First-principles data

Task: estimate the r²SCAN result for the 119Sn Mössbauer effect in Pd<sub>13</sub>Sn<sub>2</sub> (space group P-1).
Answer: Sn isomer shift relative to CaSnO<sub>3</sub> or SnO<sub>2</sub> 1.40 mm/s, quadrupole splitting ΔE<sub>Q</sub> of Sn 0.11 mm/s, V<sub>zz</sub> at the Sn nucleus 1.11 ×10²¹ V/m² and (V<sub>xx</sub> − V<sub>yy</sub>)/V<sub>zz</sub> at the Sn site 0.99

Task: estimate the r²SCAN result for the 119Sn Mössbauer effect in Y<sub>3</sub>RhIr<sub>2</sub>Ga<sub>2</sub>Sn (space group Amm2).
Answer: Sn isomer shift relative to CaSnO<sub>3</sub> or SnO<sub>2</sub> 1.71 mm/s, quadrupole splitting ΔE<sub>Q</sub> of Sn 0.07 mm/s, V<sub>zz</sub> at the Sn nucleus -0.76 ×10²¹ V/m² and (V<sub>xx</sub> − V<sub>yy</sub>)/V<sub>zz</sub> at the Sn site 0.51

Task: estimate the r²SCAN result for the 119Sn Mössbauer effect in Y<sub>2</sub>AuSn (space group Amm2).
Answer: Sn isomer shift relative to CaSnO<sub>3</sub> or SnO<sub>2</sub> 1.76 mm/s, quadrupole splitting ΔE<sub>Q</sub> of Sn 0.58 mm/s, V<sub>zz</sub> at the Sn nucleus -6.89 ×10²¹ V/m² and (V<sub>xx</sub> − V<sub>yy</sub>)/V<sub>zz</sub> at the Sn site 0.22

Q: What does r²SCAN give for the 119Sn Mössbauer effect in Pt<sub>12</sub>Ga<sub>3</sub>Sn (space group P4/mmm)?
A: The Sn isomer shift relative to CaSnO<sub>3</sub> or SnO<sub>2</sub> is 1.49 mm/s, the quadrupole splitting ΔE<sub>Q</sub> of Sn is -0.23 mm/s, the V<sub>zz</sub> at the Sn nucleus is 2.80 ×10²¹ V/m² and the (V<sub>xx</sub> − V<sub>yy</sub>)/V<sub>zz</sub> at the Sn site is 0.00.

Q: What does r²SCAN give for the 119Sn Mössbauer effect in Nb<sub>5</sub>SnGe<sub>2</sub> (space group I4/mcm)?
A: The Sn isomer shift relative to CaSnO<sub>3</sub> or SnO<sub>2</sub> is 1.52 mm/s, the quadrupole splitting ΔE<sub>Q</sub> of Sn is -0.43 mm/s, the V<sub>zz</sub> at the Sn nucleus is 5.14 ×10²¹ V/m² and the (V<sub>xx</sub> − V<sub>yy</sub>)/V<sub>zz</sub> at the Sn site is 0.00.

Q: What does r²SCAN give for the 119Sn Mössbauer spectrum of YAgSnS3 (space group Pnma)?
A: The Sn isomer shift relative to CaSnO<sub>3</sub> or SnO<sub>2</sub> is 2.95 mm/s, the quadrupole splitting ΔE<sub>Q</sub> of Sn is 1.25 mm/s, the V<sub>zz</sub> at the Sn nucleus is -14.8 ×10²¹ V/m² and the (V<sub>xx</sub> − V<sub>yy</sub>)/V<sub>zz</sub> at the Sn site is 0.36.

Task: estimate the r²SCAN result for the 119Sn Mössbauer spectrum of Mn3Pt12Sn (space group P4/mmm).
Answer: Sn isomer shift relative to CaSnO<sub>3</sub> or SnO<sub>2</sub> 1.40 mm/s, quadrupole splitting ΔE<sub>Q</sub> of Sn -0.15 mm/s, V<sub>zz</sub> at the Sn nucleus 1.76 ×10²¹ V/m² and (V<sub>xx</sub> − V<sub>yy</sub>)/V<sub>zz</sub> at the Sn site 0.00

Task: estimate the r2SCAN+rVV10 result for the 119Sn Mössbauer spectrum of In2SnSe5 (space group P1).
Answer: Sn isomer shift relative to CaSnO<sub>3</sub> or SnO<sub>2</sub> 1.68 mm/s, quadrupole splitting ΔE<sub>Q</sub> of Sn -1.05 mm/s, V<sub>zz</sub> at the Sn nucleus 11.7 ×10²¹ V/m² and (V<sub>xx</sub> − V<sub>yy</sub>)/V<sub>zz</sub> at the Sn site 0.70

Task: estimate the r2SCAN+rVV10 result for the 119Sn Mössbauer effect in Cs<sub>2</sub>Ce<sub>2</sub>SnS<sub>6</sub> (space group C2/m).
Answer: Sn isomer shift relative to CaSnO<sub>3</sub> or SnO<sub>2</sub> 3.77 mm/s, quadrupole splitting ΔE<sub>Q</sub> of Sn 0.12 mm/s, V<sub>zz</sub> at the Sn nucleus -1.45 ×10²¹ V/m² and (V<sub>xx</sub> − V<sub>yy</sub>)/V<sub>zz</sub> at the Sn site 0.16

Q: What does r²SCAN give for the 119Sn Mössbauer spectrum of Li2Pd2Cd2InSn (space group P-4m2)?
A: The Sn isomer shift relative to CaSnO<sub>3</sub> or SnO<sub>2</sub> is 1.80 mm/s and the quadrupole splitting ΔE<sub>Q</sub> of Sn is -0.11 mm/s.

Task: estimate the r2SCAN+rVV10 result for the 119Sn Mössbauer effect in Tl<sub>2</sub>SnI<sub>4</sub> (space group Cmmm).
Answer: Sn isomer shift relative to CaSnO<sub>3</sub> or SnO<sub>2</sub> 4.07 mm/s, quadrupole splitting ΔE<sub>Q</sub> of Sn -0.06 mm/s, V<sub>zz</sub> at the Sn nucleus 0.70 ×10²¹ V/m² and (V<sub>xx</sub> − V<sub>yy</sub>)/V<sub>zz</sub> at the Sn site 0.08

Q: What does r2SCAN+rVV10 give for the 119Sn Mössbauer effect in Ag<sub>2</sub>SnSe<sub>2</sub>S (space group Cmc2<sub>1</sub>)?
A: The Sn isomer shift relative to CaSnO<sub>3</sub> or SnO<sub>2</sub> is 1.68 mm/s, the quadrupole splitting ΔE<sub>Q</sub> of Sn is 1.25 mm/s, the V<sub>zz</sub> at the Sn nucleus is -14.4 ×10²¹ V/m² and the (V<sub>xx</sub> − V<sub>yy</sub>)/V<sub>zz</sub> at the Sn site is 0.54.